Computed values

Task: estimate the DFT-HSE06 result for Sb_Ti⁰ in Hf3Ti2Sb3 [P63/mcm] (32-atom host supercell, chemical potentials taken from the elemental phases) (remark: doubtful: it includes the strain energy of another functional's geometry).
Answer: defect formation enthalpy ΔHf 3.56 eV

Q: What does DFT-HSE06 give for a neutral In-on-Nb antisite (site 2 of 2) in Nb4NiInC2 [P-6m2] (32-atom cell, from the pure elements) (remark: doubtful: it includes the strain energy of another functional's geometry)?
A: The defect formation enthalpy ΔHf is 2.48 eV.

Task: estimate the vdW-DF2 result for Zn_Cr⁰ in ZnCr2Te4 [Fd-3m] (28-atom host supercell, chemical potentials taken from the elemental phases) (remark: doubtful: it includes the strain energy of another functional's geometry).
Answer: defect formation enthalpy ΔHf 0.51 eV

Q: What does DFT-r2SCAN give for Va_Cu⁰ in Nb2Cu3Al [P63/mmc] (36-atom host supercell, chemical potentials taken from the elemental phases)?
A: The defect formation enthalpy ΔHf is 1.82 eV.

Q: What does DFT-HSE06 give for Va_Al⁰ (site 3 of 3) in Ga3Al3P4As2 [Pm] (24-atom host supercell, chemical potentials taken from the elemental phases) (remark: doubtful: it includes the strain energy of another functional's geometry)?
A: The defect formation enthalpy ΔHf is 5.25 eV.

Task: estimate the r²SCAN+SOC result for Si_Ge⁰ (site 2 of 2) in Ge2Si3C3 [Pm] (32-atom host supercell, chemical potentials taken from the elemental phases) (remark: doubtful: it includes the strain energy of another functional's geometry).
Answer: defect formation enthalpy ΔHf -0.33 eV

Task: estimate the DFT (LDA) result for Li_Br⁰ in Li2PdBr6 [P-31m] (27-atom host supercell, chemical potentials taken from the elemental phases) (remark: doubtful: it includes the strain energy of another functional's geometry).
Answer: defect formation enthalpy ΔHf -1.05 eV

Task: estimate the r²SCAN+D3(BJ)+SOC result for Se_i⁰ in Ba2Se3 [Cmc21] (Se-rich environment, 30 atoms per supercell) (remark: doubtful: it includes the strain energy of another functional's geometry).
Answer: defect formation enthalpy ΔHf -0.20 eV